Computed values

* Mg$_2$Er (space group P6$_3$/mmc), (10$\bar{1}$0) face, film 5.3 angstroms in thickness: PBEsol surface energy γ 0.81 J m⁻²
* Mg4LaCu (space group P-62m), neutral La vacancy, 54-atom cell, from the pure elements: LDA (remark: doubtful: it includes the strain energy of another functional's geometry) energy of formation 2.83 eV